Q³ α-cristobalite SiO2(101) surface (4.9 SiOH nm⁻²), loss peak (mostly the O-H stretch of weakly hydrogen-bonded OH bonded to Si) in the infrared difference spectrum (after less before, reacting groups only, field normal to the surface, 20 cm-1 line width) of the step O-H* + SiMe3Cl → O-SiMe2Cl* + CH4, 1.6 nm² cell
functional: r2SCAN+rVV10
remark: such values missed their lab check in r2SCAN+rVV10; the product may have lower forms
vibrational frequency in the harmonic approximation: 3692 cm^-1